DFT results

ordered Cd₀.₂₅Zn₀.₇₅O (space group No. 8), (001) biaxial strain, ε = +3.6% by PBEsol+D3 -> total energy per atom referenced to zero strain 11.56 meV/atom, mean biaxial stress (tension positive) 3.987 GPa
Ga₆Se₇ (space group No. 11), (001) biaxial strain, ε = +0.5% by DFT-PBEsol -> total energy per atom referenced to zero strain 0.254 meV/atom, mean biaxial stress (tension positive) 0.491 GPa
GaSc₂N₃ (space group No. 164), under uniaxial strain of -0.8% in the [11-20] direction by PET-MAD-S 1.6 (machine-learned potential) -> total energy per atom referenced to zero strain 0.785 meV/atom, applied uniaxial stress (σ > 0 for tension) -2.884 GPa
NbHfP₂ (space group No. 187), under uniaxial strain of +0.75% in the [1-100] direction by MACE-MPA-0 (machine-learned potential) -> total energy per atom referenced to zero strain 0.281 meV/atom, applied uniaxial stress (σ > 0 for tension) 0.715 GPa
TiBe₁₂ (space group No. 139), +2.25% (100) biaxial strain, out-of-plane dimension fixed by DFT-PBE (remark: doubtful) -> total energy per atom referenced to zero strain 8.903 meV/atom
3R-WS₂, (0001) biaxial strain, ε = -1.2% by PET-OMAD-S+D3(BJ) (machine-learned potential) -> total energy per atom referenced to zero strain 5.026 meV/atom, mean biaxial stress (tension positive) -4.161 GPa
Zr4SSe6Te (space group P3m1), +1% biaxial strain in the (0001) plane, other dimensions held by GFN1-xTB (tight binding) (remark: doubtful: it relaxed to a cell whose proportions differ from the given one's by over 8%) -> total energy per atom referenced to zero strain 1.667 meV/atom, mean biaxial stress (tension positive) 1.061 GPa
wurtzite AlN (space group P63mc), +1% biaxial strain in the (0001) plane by DFT-r2SCAN -> total energy per atom referenced to zero strain 3.100 meV/atom, mean biaxial stress (tension positive) 4.694 GPa
Al₂YLaO₆ (space group No. 121), under uniaxial strain of -1.2% in the [100] direction by PET-MAD-S 1.6 (machine-learned potential) -> total energy per atom referenced to zero strain 1.549 meV/atom, applied uniaxial stress (σ > 0 for tension) -3.942 GPa
Y₂Ca₂CAs₂ (space group No. 187), applied [0001]–[1-100] shear of +3% by DFT-PBEsol -> total energy per atom referenced to zero strain 2.072 meV/atom, shearing stress 0.873 GPa
ordered Mg₀.₅Zn₀.₅O (space group No. 156), under uniaxial strain of +1.5% in the [0001] direction by rigid-ion Morse (force field) -> total energy per atom referenced to zero strain 0.665 meV/atom, applied uniaxial stress (σ > 0 for tension) 1.246 GPa
ordered GeSe₀.₅Te₀.₅ (space group No. 8), (010) biaxial strain, ε = -1% by SevenNet-l3i5 (machine-learned potential) -> total energy per atom referenced to zero strain 0.998 meV/atom, mean biaxial stress (tension positive) -0.622 GPa
ordered W₀.₅Mo₀.₅Se₂, free-standing 2D crystal, biaxial strain ε∥ = +1% by DFT-PBEsol -> total energy per atom referenced to zero strain 2.484 meV/atom, mean normal membrane stress (tension positive) 1.420 N/m
TlCu₂LaBa₂O₇ (space group No. 25), under uniaxial strain of +1% in the [001] direction by MACE-MPA-0 (machine-learned potential) -> total energy per atom referenced to zero strain 0.569 meV/atom, applied uniaxial stress (σ > 0 for tension) 1.186 GPa
SnGe4Si (space group P3m1), -0.75% biaxial strain in the (11-20) plane by GFN1-xTB (tight binding) -> total energy per atom referenced to zero strain 1.022 meV/atom, mean biaxial stress (tension positive) -0.896 GPa
ordered Sc₀.₆Al₀.₄N (space group No. 166), (0001) biaxial strain, ε = -4.5% by DFT-PBE -> total energy per atom referenced to zero strain 75.54 meV/atom, mean biaxial stress (tension positive) -28.00 GPa